Calculated properties

Crystal; Symmetry; Method; Result
Cd2GeSiAs4; I-4; r2SCAN+SOC; electron band mass 0.05 m0
VTaTi2C4; P2/m; r2SCAN meta-GGA; "EPC constant λ 0.653; mean free path l_e of conduction electrons at 300 K 3.640 nm"